DFT results

| formula | symmetry | system | functional | result |
|---|---|---|---|---|
| BaSrRu2O6 | Imm2 | - | WC | density of states within about 0.2 eV of the Fermi level 0.515 states/eV per atom; spin polarisation near the Fermi level -6.21 %; largest spin moment on one atom 1.059 μB |
| orthorhombic K2LiS4V | Fddd | ε_biax = -2% in the (001) plane | DFT (PBEsol) | longest distance from V to its first shell of neighbours 2.146 Å; strain normal to the (001) plane 1.340 % |
| Fe2Co3Ni3 | P4mm | - | EAM (force field) | lowest optical phonon at the zone centre (negative if imaginary) 147.0 cm⁻¹ |
| monoclinic Cl4Zr | P2/c | ε_biax = +1.5% in the (010) plane | DFT (LDA) | energy relative to the unstrained cell 1.238 meV/atom; mean in-plane stress, positive in tension 0.512 GPa |
| monoclinic GeP7Zr4 | Pm | - | DFT (PBEsol) | volume 16.5 Å³ per atom |
| tetragonal FeNi6Pt | P4/mmm | ε_biax = -3% in the (001) plane | DFT (PBEsol) | volume 10.8 Å³ per atom |
| trigonal CdS2SeZn2 | P3m1 | - | mBJ | hole mass (harmonic mean over directions) 0.556 m_e |
| rhombohedral Ga2In2PSb3 | R3m | ε_biax = +2% in the (0001) plane | DFT (PBE) | strain normal to the (0001) plane -1.034 % |